Simulation summary

r²SCAN run on Sc2Ti2O7 [C2/m] finished: shortest Sc–neighbor distance in the first coordination shell = 2.055 Å, maximum distance from Sc to its first-shell neighbors = 2.173 Å